DFT results

PBEsol at r2SCAN's lattice run on B1 magnesium oxide, N_O center, charge +4, Cs symmetry, local vibrational mode: the 2nd highest of 4, an asymmetric O-N-O stretch (remark: its lab check passed, but had no case like this) finished: vibrational frequency in the harmonic approximation = 853 1/cm
RPBE//rev-vdW-DF2 run on dissociation of adsorbed RhCl(PF3)2 into adsorbed Rh(PF3)2 and Cl on Rh(100) (remark: it probably has a faster way to split) finished: Ea,app (from the gas-phase reactant) = -1.90 eV
GGA-PBEsol run on alpha-quartz germania, Ru_i center, most stable configuration on the diffusion path (remark: the supercell may bias an open shell's anisotropy; not checked against measurements) finished: minimum principal component of the elastic dipole tensor, charge state +1, Fermi level at the valence band maximum (positive for expansion) = -0.6 eV, elastic dipole tensor, middle principal component, q = +1, EF at VBM, positive if the defect expands the lattice = 1.9 eV, largest principal value of the elastic dipole tensor in charge state +1 with the Fermi level at the VBM (positive for lattice expansion) = 7.1 eV
HSE run on wurtzite GaN [P63mc], Be on Ga's site next to F on N's site, in its lowest form at each charge (remark: not checked against measurements) finished: relaxation volume at charge +1, Fermi level at the top of the valence band = -1.3 Å^3, relaxation volume in charge state +1 with the Fermi level at the conduction band minimum = 4.8 Å^3, linear strain dependence of the formation energy under in-plane biaxial tension on (001), defect charge +1, Fermi level pinned at the valence band edge = -31 meV/%, lowest slope of formation energy vs. tensile strain among defect orientations, uniaxial stress along [100], charge +1, Fermi level at the valence band maximum = -29 meV/%, strain coefficient of the formation energy (tension positive) for uniaxial loading along [100] with free lateral relaxation, most positive over orientations, charge +1, Fermi level at EV = 27 meV/%
GGA-PBEsol run on o-ZrO2 (Pca2₁, polar) with 1.56% of O sites vacant and uncompensated, film normal (001), -2% biaxial strain, Zr32O63 supercell, collective polarization reversal through Pbcm (No. 57), oxygen crossing the cation planes (remark: the same calculation in r2SCAN+rVV10 missed its lab check; real films switch at far lower fields) finished: intrinsic Ec from the steepest slope of the path (forward) = 16.6 MV/cm, theoretical intrinsic coercivity from the steepest slope of the polarization-reversal path, backward = 16.6 MV/cm
HISS run on O vacancy with 2 La in place of 2 Hf beside it near the interface of orthorhombic HfO2(100) on amorphous SiO2, 0.7 Å beyond interface 1, inside orthorhombic HfO2 (remark: one site in one model; shallow levels aren't counted; includes a wider rearrangement of the stack) finished: stable charge q for EF at the VBM of orthorhombic HfO2 = 0.00 e, equilibrium defect charge state for EF at the orthorhombic HfO2 CBM = -2 e
LAK on r2SCAN geometries run on amorphous In-Ga-Zn oxide (In:Ga:Zn = 1:1:4), Zn atom (bonded to 4 O; 3.89 Å from the defect) (the higher in coupling of 2 such) at an O vacancy with one H 4.2 Å away (charge -1; as H on metal; the missing O was bonded to 1 In and 3 Zn; the metals nearest to the vacant site are Ga at 1.5 Å, In at 1.8 Å, Zn at 2.5 Å, Zn at 2.6 Å and Zn at 3.3 Å) (remark: such values missed their lab check; a learned potential made the glass; metals trap two of the electrons, and in HSE06 such forms are almost never as stable as charge +1) finished: electric quadrupole interaction constant C_Q(⁶⁷Zn) = -21.8 MHz
PBEsol on rescaled r2SCAN geometries run on tungsten [Im-3m], Ar–vacancy complex, 14-fold W-coordinated Ar, vacancy E_f included, Ar chemical potential set by Ar gas (remark: not checked against measurements) finished: E_sol (no ZPE) = 8.94 eV, solution energy including r2SCAN zero-point energy = 8.97 eV
rev-vdW-DF2 run on α-cristobalite SiO2(101) with 4.9 single silanols per nm², band of the Mo-O stretch of O bonded to Mo (mixed with the Si-O stretch of O bonded to Mo and Si; the lower in wavenumber of 2 such; one mode per cell) at the reacting site after the step O-MoOCl3* + H → O-MoOCl2* + HCl (earlier: MoOCl4 binds at O-H and loses Cl as HCl), 1.6 nm² cell (remark: not checked against measurements; the product may have lower forms) finished: IR intensity per cell with the field normal to the surface = 380 km/mol
r²SCAN run on monoclinic zirconium dioxide [P2_1/c], Ge_Zr–Ti_Zr, charge 0, atom: Ti with 6 O at 1.84 to 2.31 Å, part of the defect finished: ground-state Bader charge of Ti = 2.30 e
r2SCAN+rVV10 run on clean (111) surface of iridium, band of the bend of CH bonded to two C and Ir (mixed with the bend of CH bonded to two C and Pt; the 2nd highest in wavenumber of 6 such; one mode per cell) at the reacting site after the step Pt(MeCp)Me3 → Pt(MeCp)Me2* + Me*, cell area 1.0 nm² (remark: not checked against measurements; other bonds also changed, which the equation doesn't show; the product may have lower forms) finished: IR intensity per cell with the field normal to the surface = 0.2 km/mol
r2SCAN+rVV10 run on clean (0001) surface of Co, reaction Cu(acac)2 → Cu(acac)* + acac* (dissociative adsorption), 0.84 nm² surface cell (remark: a bond of the adsorbed molecule has already changed) finished: zero-point energy correction to the adsorption energy before reaction = -0.05 eV
r²SCAN run on zinc-blende indium phosphide, P_i center, M_tot = 1 μ_B at q = 0, M_tot = 0 μ_B at q = -1 (remark: one charge would lose its carrier to a band; such barriers missed their lab check, and real ones can be far lower) finished: classical electron capture barrier at charge 0 from the configuration coordinate diagram = 0.11 eV, electron capture barrier from Marcus theory (initial charge state 0) = 0.09 eV, Marcus barrier height for hole trapping at the defect with charge -1 = 0.50 eV
HSE run on α-aluminum oxide, Cl_O–N_O, charge +1, spin 1/2, about C1 symmetry, nucleus: O with 4 Al at 1.86 to 1.98 Å, 2.71 Å from the atom with the most spin finished: smallest-magnitude principal value of the ¹⁷O hyperfine tensor = -0.39 MHz, ¹⁷O principal hyperfine coupling constant (middle by magnitude) = -0.41 MHz, ¹⁷O HFC principal value Aii (greatest in magnitude) = -8.81 MHz, core correction A1c to the ¹⁷O Fermi-contact hyperfine coupling = 1.98 MHz
r2SCAN+rVV10 run on unsupported (112) nanosheet comprising 8 cationic layers of t-HfO2 (P42/nmc), planes indexed using lattice constants 3.6, 3.6, 5.2 Å, after adsorption of 1 HF on each face of the 36 Å² cell (remark: not checked against measurements; the bare film is only metastable; it may have no barrier to the lower form; sensitive to the arrangement of H; only metastable) finished: Δ(E_vac − E_VBM) relative to the bare film (bulk VBM, mean of the two faces) = 2.47 eV
r²SCAN run on amorphous indium gallium oxide with an atomic In:Ga ratio of 1:1, In atom (bonded to 6 O; 3.88 Å from the defect) at an O vacancy holding one H (charge +1; as H on metal; the missing O was bonded to 1 In and 2 Ga; nearest metals Ga at 1.9 Å, In at 2.2 Å, Ga at 2.4 Å, Ga at 2.9 Å and Ga at 3.5 Å) (remark: such values missed their lab check, which had only other elements; a learned potential made the glass) finished: C_Q(¹¹⁵In) = 233 MHz, electric field gradient asymmetry parameter = 0.13